Computed values

S solute at the Σ5(210)[001] STGB in fcc Au, preferred segregation site, areal solute density 1/0.76 nm⁻²
functional: r²SCAN
d_min(S-Au) at the S solute: 2.40 Å
q_Bader of the S solute: -0.33 e
site volume of the S solute from Voronoi tessellation: 18.5 Å3